[r²SCAN with HSE06 band edges] Ni4B3 contact on β-Ga2O3(001) (remark: this method failed its lab check): electron barrier height = 0.74 eV, hole barrier height = 3.45 eV
[r²SCAN with HSE06 band edges] largely disordered PbZn/Al2O3, with 4.5 O/nm² at the interface (remark: a learned potential made the glass; doubtful): hole barrier height = 3.62 eV
[r²SCAN+rVV10 with HSE06 band edges] PtSe2/PtTeS bilayer: conduction band offset (PtSe2 relative to PtTeS) = 0.955 eV
[HSE06 with spin–orbit coupling] interface of Ge with AlGaAs (50% Al) on a (110) GaAs substrate (remark: this method failed a lab check: barrier for electrons): conduction band offset (Al0.5Ga0.5As relative to Ge) = 0.316 eV
[r²SCAN+rVV10] In2O3(11−20) (corundum type) with a Pt(111) overlayer: interfacial spacing d = 1.94 angstrom
[r2SCAN] Mo3Ge contact on InAlAs2(110): areal energy density of the interface = 1.55 J/m2
[a dielectric-dependent hybrid with spin–orbit coupling] interface of PbGeO3 with LaAl0.75Lu0.25O3 on a (001) PbGeO3 substrate (remark: this method failed a lab check: barrier for electrons): conduction band offset (LaAl0.75Lu0.25O3 relative to PbGeO3) = 4.342 eV
[r²SCAN+rVV10 with HSE06 band edges] Hf5Te4(100)/cubic LaAlO3(110) stack (remark: this method failed a lab check: a barrier's change between two metals on one substrate): electron barrier height = 0.02 eV, hole barrier height = 4.84 eV
[r²SCAN+rVV10 with HSE06 band edges] ferroelectric orthorhombic HfO2(100)/GeAsSe(001) heterostructure: valence band offset (HfO2 relative to GeAsSe) = -1.85 eV, conduction band offset (HfO2 relative to GeAsSe) = 1.91 eV
[r²SCAN+rVV10] Pa-3 MgSe2(100) on I4/mmm Bi2O2Se(101): interface separation energy = 0.30 J/m2, smallest cross-interface atomic separation = 3.16 angstrom, interface dipole = 0.07 eV
[a dielectric-dependent hybrid with spin–orbit coupling] PbHf0.75Ti0.25O3/Sr0.5Pb0.5SnO3 on PbHf0.75Ti0.25O3(001) (remark: this method failed a lab check: barrier for electrons): conduction band offset (Sr0.5Pb0.5SnO3 relative to PbHf0.75Ti0.25O3) = -0.524 eV
[r²SCAN+rVV10] AlGaAs2(001) [zincblende (100)]/Sr2Si(001): interface separation energy = 1.56 J/m2, smallest cross-interface atomic separation = 2.26 angstrom, interface dipole = 1.88 eV
[r²SCAN+rVV10 with HSE06 band edges] W2C(111)/SiO2(001) (P41212) stack (remark: this method failed a lab check: a barrier's change between two metals on one substrate): electron barrier height = 3.23 eV, hole barrier height = 4.32 eV
[r2SCAN] TiIr contact on 3C-SiC(100): areal energy density of the interface = 0.50 J/m2
[r2SCAN] LuSi contact on SiGe(110): areal energy density of the interface = 0.88 J/m2
[HSE06] In0.25Ga0.75N/GaN(0001) heterojunction with an interfacial S_N defect, 2D concentration of 2.85×10¹⁴ atoms per cm²: energy to transfer the dopant from the GaN interior to the interface = -0.49 eV, energy to transfer the dopant from the In0.25Ga0.75N interior to the interface = -0.12 eV, partition energy E_part (in In0.25Ga0.75N − in GaN) = -0.37 eV
[HSE06] cubic CdSe(100)/AlSb(100) heterostructure, fit 2: valence band offset (CdSe relative to AlSb) = -0.90 eV
[r²SCAN+rVV10 with HSE06 band edges] InN(11-20)/WS2(0001) heterostructure: valence band offset (InN relative to WS2) = -0.05 eV, conduction band offset (InN relative to WS2) = -0.87 eV
[r²SCAN+rVV10 with HSE06 band edges] ZrOS(110)/Bi2MoO6(100) heterostructure: valence band offset (ZrOS relative to Bi2MoO6) = 1.35 eV, conduction band offset (ZrOS relative to Bi2MoO6) = 1.78 eV
[r²SCAN+rVV10] cubic ZnS(100)/B6O(01-12): interface separation energy = 2.53 J/m2, smallest cross-interface atomic separation = 1.91 angstrom, interface dipole = -1.06 eV
[r²SCAN with HSE06 band edges] MoIr contact on AlGaN2(000-1) (remark: this method failed its lab check): electron barrier height = 2.09 eV, hole barrier height = 2.09 eV
[r²SCAN+rVV10] SnO(001)/MgO2H2(0001): interface separation energy = 0.21 J/m2, smallest cross-interface atomic separation = 2.83 angstrom, interface dipole = 0.10 eV
[r²SCAN+rVV10 with HSE06 band edges] MoO3(100)/CaAgP(10-10) heterostructure: valence band offset (MoO3 relative to CaAgP) = -3.69 eV, conduction band offset (MoO3 relative to CaAgP) = -0.63 eV
[r2SCAN] AgAl on amorphous ZrO2 (remark: a learned potential made the glass): work function of the separated electrode = 4.187 eV, unrelaxed interfacial separation energy per unit area = 1.741 J/m2